Calculated properties

| Formula | Space group | Functional | Remark | Result |
|---|---|---|---|---|
| triclinic RuP₃ | #2 | r2SCAN + SOC | The undoped crystal's own electrons and holes change the coefficient by 10 μV/K or more up to 10¹⁸ per cm³ at 900 K, and the second set's often at heavier doping and lower temperature too. Those values hang on the gap, and on giving electrons and holes the same relaxation time. r2SCAN usually makes a gap too narrow. HSE06 gives these bands a gap of 1.91 eV | relaxation-time-normalized electrical conductivity of the undoped crystal along its most conductive axis at 600 K 0.00017 ×10¹⁸ per Ω m s; relaxation-time-normalized electrical conductivity of the undoped crystal along its most conductive axis at 900 K 0.013 ×10¹⁸ per Ω m s; undoped electrical conductivity over relaxation time along the second principal axis at 600 K 0.00011 ×10¹⁸ per Ω m s; undoped electrical conductivity over relaxation time along the second principal axis at 900 K 0.0080 ×10¹⁸ per Ω m s; undoped electrical conductivity normalised by relaxation time τ (third principal axis, 600 K) 4.2e-05 ×10¹⁸ per Ω m s; undoped electrical conductivity normalised by relaxation time τ (third principal axis, 900 K) 0.0034 ×10¹⁸ per Ω m s |
| orthorhombic SnTb₂S₅ | #55 | r2SCAN + SOC | The undoped crystal's own electrons and holes change the coefficient by 10 μV/K or more up to 10¹⁹ per cm³ at 600 K and up to 10²⁰ at 900 K, and the second set's often at heavier doping and lower temperature too. Those values, of which some even have their sign reversed, hang on the gap, and on giving electrons and holes the same relaxation time. r2SCAN usually makes a gap too narrow. In the DFT code and without spin-orbit coupling, HSE06 gives these bands a gap of 0.93 eV | undoped conductivity σ divided by scattering time τ at room temperature 0.00026 ×10¹⁸ per Ω m s; undoped conductivity σ divided by scattering time τ at 600 K 0.067 ×10¹⁸ per Ω m s; undoped conductivity σ divided by scattering time τ at 900 K 0.56 ×10¹⁸ per Ω m s |
| monoclinic ZnCu₂GeTe₂S₂ | #5 | HSE06 + SOC | - | relaxation-time-normalized electrical conductivity of the undoped crystal along its most conductive axis at 600 K 0.00061 ×10¹⁸ per Ω m s; relaxation-time-normalized electrical conductivity of the undoped crystal along its most conductive axis at 900 K 0.026 ×10¹⁸ per Ω m s; undoped electrical conductivity over relaxation time along the second principal axis at 600 K 0.00061 ×10¹⁸ per Ω m s; undoped electrical conductivity over relaxation time along the second principal axis at 900 K 0.026 ×10¹⁸ per Ω m s; undoped electrical conductivity normalised by relaxation time τ (third principal axis, 600 K) 0.00051 ×10¹⁸ per Ω m s; undoped electrical conductivity normalised by relaxation time τ (third principal axis, 900 K) 0.021 ×10¹⁸ per Ω m s |
| monoclinic PdAg₂CaF₆ | #12 | r2SCAN + SOC | The undoped crystal's own electrons and holes change the coefficient by 10 μV/K or more up to 10¹⁸ per cm³ at 900 K, and the second set's often at heavier doping and lower temperature too. Those values hang on the gap, and on giving electrons and holes the same relaxation time. r2SCAN usually makes a gap too narrow. HSE06 gives these bands a gap of 3.35 eV; The holes are so heavy that they may hop rather than move in bands, which the calculation assumes | undoped conductivity σ divided by scattering time τ at 900 K 0.00051 ×10¹⁸ per Ω m s |
| tetragonal ZnBeGe₂As₄ | #82 | HSE06 + SOC | - | relaxation-time-normalized electrical conductivity of the undoped crystal parallel to the a axis at 600 K 4e-05 ×10¹⁸ per Ω m s; relaxation-time-normalized electrical conductivity of the undoped crystal parallel to the a axis at 900 K 0.0042 ×10¹⁸ per Ω m s; intrinsic σ/τ along c at 600 K 3.1e-05 ×10¹⁸ per Ω m s; intrinsic σ/τ along c at 900 K 0.0034 ×10¹⁸ per Ω m s |
| Bi4Te5S | Cm | r2SCAN + SOC | The undoped crystal's own electrons and holes change the coefficient by 10 μV/K or more up to 10¹⁹ per cm³ at 300 K, up to 10²⁰ at 600 K and up to 10²⁰ at 900 K, and the second set's often at heavier doping and lower temperature too. Those values, of which some even have their sign reversed, hang on the gap, and on giving electrons and holes the same relaxation time. r2SCAN usually makes a gap too narrow. HSE06 gives these bands a gap of 0.04 eV | undoped conductivity σ divided by scattering time τ at room temperature 0.77 ×10¹⁸ per Ω m s; undoped conductivity σ divided by scattering time τ at 600 K 3.2 ×10¹⁸ per Ω m s; undoped conductivity σ divided by scattering time τ at 900 K 6.3 ×10¹⁸ per Ω m s |
| rhombohedral LuTlS₂ | #166 | HSE06 + SOC | - | relaxation-time-normalized electrical conductivity of the undoped crystal parallel to the a axis at 900 K 0.00026 ×10¹⁸ per Ω m s; intrinsic σ/τ along c at 900 K 0.00061 ×10¹⁸ per Ω m s |
| hexagonal SnCdYb | #189 | r2SCAN + SOC | The undoped crystal's own electrons and holes change the coefficient by 10 μV/K or more up to 10²¹ per cm³ at 300 K, up to 10²¹ at 600 K and up to 10²¹ at 900 K, and the second set's often at heavier doping and lower temperature too. Those values, of which some even have their sign reversed, hang on the overlap, and on giving electrons and holes the same relaxation time. r2SCAN can close a real gap | undoped conductivity σ divided by scattering time τ at room temperature 19 ×10¹⁸ per Ω m s; undoped conductivity σ divided by scattering time τ at 600 K 60 ×10¹⁸ per Ω m s; undoped conductivity σ divided by scattering time τ at 900 K 97 ×10¹⁸ per Ω m s |
| wurtzstannite HgCu₂GeS₄ | - | HSE06 + SOC | - | undoped conductivity σ divided by scattering time τ at 900 K 0.0041 ×10¹⁸ per Ω m s |
| orthorhombic MoYB₄ | #55 | r2SCAN + SOC | The undoped crystal's own electrons and holes change the coefficient by 10 μV/K or more up to 10¹⁸ per cm³ at 300 K, up to 10¹⁹ at 600 K and up to 10²⁰ at 900 K, and the second set's often at heavier doping and lower temperature too. Those values, of which some even have their sign reversed, hang on the gap, and on giving electrons and holes the same relaxation time. r2SCAN usually makes a gap too narrow. HSE06 gives these bands a gap of 0.54 eV | intrinsic σ/τ along c at room temperature 0.018 ×10¹⁸ per Ω m s; intrinsic σ/τ along c at 600 K 1.3 ×10¹⁸ per Ω m s; intrinsic σ/τ along c at 900 K 6.1 ×10¹⁸ per Ω m s |
| cubic GaSm₃C | #221 | r2SCAN + SOC | The undoped crystal's own electrons and holes change the coefficient by 10 μV/K or more up to 10²⁰ per cm³ at 300 K, up to 10²¹ at 600 K and up to 10²¹ at 900 K, and the second set's often at heavier doping and lower temperature too. Those values hang on the overlap, and on giving electrons and holes the same relaxation time. r2SCAN can close a real gap | undoped conductivity σ divided by scattering time τ at room temperature 27 ×10¹⁸ per Ω m s; undoped conductivity σ divided by scattering time τ at 600 K 39 ×10¹⁸ per Ω m s; undoped conductivity σ divided by scattering time τ at 900 K 52 ×10¹⁸ per Ω m s |
| ZrSe5 | Cmcm | r2SCAN + SOC | The undoped crystal's own electrons and holes change the coefficient by 10 μV/K or more up to 10¹⁸ per cm³ at 300 K, up to 10¹⁹ at 600 K and up to 10²⁰ at 900 K, and the second set's often at heavier doping and lower temperature too. Those values, of which some even have their sign reversed, hang on the gap, and on giving electrons and holes the same relaxation time. r2SCAN usually makes a gap too narrow. HSE06 gives these bands a gap of 0.19 eV | undoped conductivity σ divided by scattering time τ at room temperature 0.49 ×10¹⁸ per Ω m s; undoped conductivity σ divided by scattering time τ at 600 K 4.1 ×10¹⁸ per Ω m s; undoped conductivity σ divided by scattering time τ at 900 K 9.7 ×10¹⁸ per Ω m s |
| orthorhombic IrS₂ (iridium(IV) sulfide) | #62 | HSE06 + SOC | - | undoped conductivity σ divided by scattering time τ at 600 K 0.00020 ×10¹⁸ per Ω m s; undoped conductivity σ divided by scattering time τ at 900 K 0.012 ×10¹⁸ per Ω m s |
| tetragonal Cd₂OSe | #122 | HSE06 + SOC | - | undoped conductivity σ divided by scattering time τ at 600 K 0.0025 ×10¹⁸ per Ω m s; undoped conductivity σ divided by scattering time τ at 900 K 0.067 ×10¹⁸ per Ω m s |
| monoclinic GaInTe₃ | #9 | r2SCAN + SOC | The undoped crystal's own electrons and holes change the coefficient by 10 μV/K or more up to 10¹⁸ per cm³ at 900 K, and the second set's often at heavier doping and lower temperature too. Those values hang on the gap, and on giving electrons and holes the same relaxation time. r2SCAN usually makes a gap too narrow. HSE06 gives these bands a gap of 1.18 eV | relaxation-time-normalized electrical conductivity of the undoped crystal along its most conductive axis at 600 K 0.0030 ×10¹⁸ per Ω m s; relaxation-time-normalized electrical conductivity of the undoped crystal along its most conductive axis at 900 K 0.084 ×10¹⁸ per Ω m s; undoped electrical conductivity over relaxation time along the second principal axis at 600 K 0.0012 ×10¹⁸ per Ω m s; undoped electrical conductivity over relaxation time along the second principal axis at 900 K 0.035 ×10¹⁸ per Ω m s; undoped electrical conductivity normalised by relaxation time τ (third principal axis, 600 K) 0.00083 ×10¹⁸ per Ω m s; undoped electrical conductivity normalised by relaxation time τ (third principal axis, 900 K) 0.025 ×10¹⁸ per Ω m s |
| NaCl-type erbium monoarsenide | - | HSE06 | - | undoped conductivity σ divided by scattering time τ at room temperature 77 ×10¹⁸ per Ω m s; undoped conductivity σ divided by scattering time τ at 600 K 79 ×10¹⁸ per Ω m s; undoped conductivity σ divided by scattering time τ at 900 K 81 ×10¹⁸ per Ω m s |